rock-salt SrSe (Fm-3m), -1.5% biaxial strain in the (001) plane by HSE06@PBE => theoretical minimum vertical band gap 3.640 eV; vs measured: unstrained SrSe (NaCl structure, Fm-3m): smallest direct gap = 4.47 eV (2 K, at X)
delafossite CuAlO2 (R-3m), P = 8 GPa by GW (G0W0 from PBE) => theoretical minimum vertical band gap 3.473 eV